compound & symmetry & functional & bulk modulus [GPa] \\
\hline
trigonal Zn₄SSe₂Te & P3m1, No. 156 & Stillinger-Weber (force field) & 85 \\